We ran r²SCAN on BaSrHf₂O₆ [No. 44] and found that its formation energy is -3.74 eV per atom.
We ran GGA-PBEsol on wurtzite CdTe [No. 186] and found that its elastic constant C33 is 69.83 GPa, its elastic constant C44 is 11.69 GPa, its Poisson's ratio (Hill average) is 0.349, its longitudinal speed of sound in a polycrystal is 3.193 km/s, its transverse speed of sound in a polycrystal is 1.538 km/s and its elastic Debye temperature is 158.4 K. Experimentally, CdTe (F-43m) has a Poisson's ratio of 0.4 and a Debye temperature of 164 K (from elastic constants). Experimentally, CdTe (zincblende, F-43m) has a longitudinal speed of sound of 3.4 km/s (300 K) and a transverse speed of sound of 1.7 km/s (300 K).
When BaSrZrTiO₆ [No. 25] is calculated with PET-OMAD-S+D3(BJ) (machine-learned potential), the volume is 13.0 Å³ per atom.
We ran AM05 on TiSi₂ [No. 225] and found that its density of states within about 0.2 eV of the Fermi level is 1.119 states/eV per atom, its mean Fermi velocity is 3.476 10⁵ m/s and its largest spin moment on one atom is 0.000 μB.
When BiPb₂NbO₆ [No. 123] is calculated with SCAN, the density of states within about 0.2 eV of the Fermi level is 0.194 states/eV per atom.
We ran GGA-PBE on Co₂IrNiAs₂ [No. 189] (remark: doubtful) and found that its density of states within about 0.4 eV of the Fermi level is 0.878 states/eV per atom and its spin polarisation near the Fermi level is -46.54 %.
When K2TaBiO6 [Amm2] is calculated with SevenNet-l3i5 (machine-learned potential), the formation energy is -1.87 eV per atom.
We ran GGA-PBE on Pb₄SnSeTe₄ [No. 44] (+1.2% uniaxial strain along [001]) and found that its longest distance from Sn to its first shell of neighbours is 3.236 Å and its mean transverse strain is -0.258 %.